DFT results

According to mBEEF, neutral V$_\text{Ca}$ in Ca$_{2}$RhPd$_{3}$Ge$_{4}$ (space group P-4m2, no. 115) (supercell size: 40 atoms, reference: pure elements) (remark: doubtful: it includes the strain energy of another functional's geometry) has an energy of formation of 3.15 eV.

At the r2SCAN+rVV10 level, neutral Ni$_\text{Ge}$ in CaNiRuGe$_{2}$ (space group I-4m2, no. 119) (supercell size: 25 atoms, reference: pure elements) shows an energy of formation of 1.85 eV.

According to r2SCAN+SOC, a neutral Si vacancy (6-fold site) in Y2Au2Si3 (space group P21/m) (28-atom cell, from the pure elements) (remark: doubtful: it includes the strain energy of another functional's geometry) has an energy of formation of 0.81 eV.

At the WC level, neutral Ga$_\text{Al}$ (next to 4 Al, 4 Ga and 4 Nb) in Nb$_{2}$Ga$_{3}$Al$_{3}$ (space group P-4m2, no. 115) (supercell size: 32 atoms, reference: pure elements) (remark: doubtful: it includes the strain energy of another functional's geometry) shows an energy of formation of 0.22 eV.

According to DFT-HSE06, neutral V$_\text{Ag}$ (site 4 of 5) in Mg$_{3}$Ag$_{12}$Al (space group P4/mmm, no. 123) (supercell size: 32 atoms, reference: pure elements) (remark: doubtful: it includes the strain energy of another functional's geometry) has an energy of formation of 0.73 eV.

At the AM05 level, neutral V$_\text{Ta}$ in Ta$_{2}$Pd$_{9}$Ga (space group P4/mmm, no. 123) (supercell size: 24 atoms, reference: pure elements) (remark: doubtful: it includes the strain energy of another functional's geometry) shows an energy of formation of 2.28 eV.

According to DFT (LDA), neutral O$_\text{i}$ in Ca$_{6}$Al$_{2}$O (space group C2/m, no. 12) (supercell size: 36 atoms, reference: pure elements) (remark: doubtful: it includes the strain energy of another functional's geometry) has an energy of formation of -6.58 eV.

According to DFT-PBEsol, a neutral Ge vacancy (site 4 of 6) in Ge3Si (space group R3m) (72-atom cell, Ge-rich) (remark: doubtful) has an energy of formation of 2.01 eV.

At the GAM level, neutral Vac$_\text{Mo}$ (site 2 of 3) in V$_{4}$Mo$_{5}$ (space group C2/m, no. 12) (36-atom simulation cell, V-rich chemical potentials) (remark: doubtful: it includes the strain energy of another functional's geometry) shows an energy of formation of 5.04 eV.

At the PET-MAD-S 1.6 (machine-learned potential) level, a neutral C vacancy (next to 6 Ti) in HfNbTi3C5 (space group I4mm) (50-atom cell, from the pure elements) shows an energy of formation of 0.77 eV.

According to DFT-r2SCAN, neutral Ga$_\text{Li}$ in LiRh$_{4}$GaO$_{8}$ (space group F-43m, no. 216) (supercell size: 56 atoms, reference: pure elements) has an energy of formation of 2.77 eV.

According to r2SCAN+SOC, neutral V$_\text{Se}$ (site 7 of 10) in Nb$_{3}$Se$_{5}$ (space group P1, no. 1) (48-atom simulation cell, Nb-rich chemical potentials) (remark: doubtful: it includes the strain energy of another functional's geometry) has an energy of formation of 1.56 eV.

According to PET-MAD-S 1.6 (machine-learned potential), neutral Pd$_\text{i}$ in Ba$_{8}$Pd$_{3}$Cu (space group R-3m, no. 166) (supercell size: 24 atoms, reference: pure elements) has an energy of formation of -0.92 eV.

According to r2SCAN+SOC, neutral P$_\text{Ga}$ (site 1 of 5) in Ga$_{5}$AlN$_{2}$P$_{4}$ (space group Cm, no. 8) (supercell size: 36 atoms, reference: pure elements) (remark: doubtful: it includes the strain energy of another functional's geometry) has an energy of formation of 2.91 eV.

At the DFT-PBEsol level, neutral Al$_\text{i}$ in Ga$_{3}$Al$_{3}$As$_{4}$Sb$_{2}$ (space group Pmm2, no. 25) (supercell size: 24 atoms, reference: pure elements) shows an energy of formation of 2.25 eV.

At the DFT-r2SCAN level, a neutral H interstitial in PdZn8 (space group I4/mmm) (27-atom cell, Zn-rich) shows an energy of formation of 1.27 eV.